First-principles data

* reaction Ru(cyclo[CH2CHCHCHCHCH])* → Ru* + cyclo[CH2CHCHCHCHCH]* on Ru(0001) precovered with 9.8 O per nm², simulation cell of 1.02 nm² in the surface plane: optB88-vdW//rev-vdW-DF2 (remark: this method puts whole depositions too far uphill; the layer rearranges into a higher form than its reference, and a lower one may exist; an adsorbed state may be short-lived) ΔrE for separately adsorbed species 0.97 eV
* Si(100)-(2×1), with one H on each dimer atom versus methylated amorphous SiO2 (a model of SiOCH), with 2.8 Si-CH3 and 1.4 OH per nm², initial uptake of SiH3(NSi2H6) with no inhibitor, precursor pressure at the surface 10 Pa: transition-state theory on ωB97M-V//r2SCAN+rVV10 (no better than guessing on published processes) (remark: r2SCAN+rVV10 missed its lab check on sticking probabilities; first steps on ideal surfaces, not a film's selectivity; one patch of a glass that a learned potential made; the slab may have a lower form; this approach missed its lab check on selectivity) log10 of the uptake rate on H-terminated Si normalized to that on SiOCH at 150 °C -9.6, log10 of the uptake rate on H-terminated Si normalized to that on SiOCH at 250 °C -7.9, log10 of the uptake rate on H-terminated Si normalized to that on SiOCH at 350 °C -6.7
* acetylacetone (enol) adsorbed on amorphous Si3N4 with 4.3 NH2 and 4.3 NH per nm², molecularly adsorbed at 0.86 per nm²: RPBE-D3//r2SCAN+rVV10 (remark: not checked against measurements; one small patch, and a learned potential made the glass; the surface is metastable, as it has a lower form) Ead (negative values indicate attraction to the surface) -0.71 eV
* freestanding (100)-oriented tetragonal HfO2 (P42/nmc) thin film with a thickness of 8 cation layers, orientation given for a 3.6 × 3.6 × 5.2 Å bulk cell, each surface carrying 3 adsorbed HF per 37 Å²: one-shot HSE06 on r2SCAN+rVV10 orbitals and geometries (remark: this method missed its lab check; it may have no barrier to the lower form; sensitive to the arrangement of H; only metastable; the k-mesh can miss a band edge) ionisation energy I from bulk Ev (mean of top and bottom faces) 8.53 eV
* Al(Me-amd)Cl adsorbed on Al/Ir-terminated IrAl(110), Me-amd: N,N'-dimethylacetamidinate: rev-vdW-DF2 Al–N bond length in the adsorbate 2.02 Å, Al–Cl bond length in the adsorbate 2.15 Å
* amorphous In-Ga-Zn oxide (In:Ga:Zn = 2:1:2), Zn atom (bonded to 4 O; 3.27 Å from the defect) at an O vacancy holding one H (charge -1; as H on metal; the missing O was bonded to 1 In, 1 Ga and 1 Zn; nearest metals Ga at 1.8 Å, Zn at 2.0 Å, In at 2.5 Å, Zn at 3.0 Å and Zn at 3.3 Å): r2SCAN (remark: not checked against measurements; a learned potential made the glass; it may ionize in a larger cell; metals trap two of the electrons, and in HSE06 such forms are almost never as stable as charge +1; includes a lasting rearrangement of the glass; without the cell's charged background, about 0.2 eV higher per unit of positive charge; with the core hole its sign may differ) Zn 1s binding energy shift in the initial-state approximation, relative to the Zn mean in the pristine film -0.70 eV, initial-state Zn 1s core-level shift (CLS) from the same atom's binding energy in the pristine structure -0.53 eV
* adsorbate-free Ge(001)-(2×1) strained biaxially by −1.5% in the surface plane, reaction Si2H6(g) → Si2H5* + H* (dissociative adsorption) at the two atoms of one dimer (bare Ge and bare Ge), 2.48 nm² slab cell: r2SCAN+rVV10 ZPE shift of the forward reaction barrier, from the adsorbed state -0.06 eV, zero-point energy correction to the transition-state energy relative to the separated reactants -0.03 eV, ΔE_ZPE of adsorption, prior to reaction 0.02 eV, ZPE contribution to the overall reaction energy, from the separated reactants to the product 0.02 eV
* NF3 on fluorinated m-ZrO2(-111), surface F density 18.0 × 10¹⁴ cm⁻², molecularly adsorbed at 0.75 per nm²: HSE06-D3//r2SCAN+rVV10 (remark: not checked against measurements; the surface is metastable, as it has a lower form) Ead (negative values indicate attraction to the surface) -0.23 eV
* CO adsorbed on fluorinated bixbyite Y2O3(111) with 3.1 bridging F per nm², molecularly adsorbed at 0.52 per nm²: HSE06-D3//r2SCAN+rVV10 (remark: not checked against measurements) Ead (negative values indicate attraction to the surface) -0.46 eV
* removal of OH from gaseous GaCl2(OH) to leave GaCl2: r2SCAN-D4//ωB97X-D3(BJ) (remark: not checked against measurements) bond strength (BDE, 0 K) 4.08 eV
* fluorine-terminated bixbyite-type In2O3(111) with a F surface density of 3.4 nm⁻², reaction In(CH3)* + 2 F* → In vacancy + InF2(CH3)(g) at a top In atom (originally bonded to 3 O and 3 F), lateral cell area of 1.78 nm²: r2SCAN+rVV10 (remark: not checked against measurements; a state may be metastable) desorption energy of the etching product 4.99 eV
* PhEt adsorbed on Mo(111), PhEt: ethylbenzene: optB88-vdW//rev-vdW-DF2 (remark: the same calculation in rev-vdW-DF2 missed its lab check on binding energies) ΔG of adsorption at 200 °C and a pressure of 10 Pa, harmonic adsorbate model -0.58 eV, ΔG of adsorption at 300 °C and a pressure of 10 Pa, harmonic adsorbate model -0.29 eV, ΔG of adsorption at 400 °C and a pressure of 10 Pa, harmonic adsorbate model 0.00 eV